Simulation summary

According to MACE-MPA-0 (machine-learned potential), SnSiC2 (space group P3m1, No. 156) has a formation enthalpy of 0.4 eV per atom.
At the r²SCAN level, InGa5As3Sb3 (space group P3m1) (remark: doubtful: it includes the strain energy of another functional's geometry) shows a formation enthalpy of -0.3 eV per atom.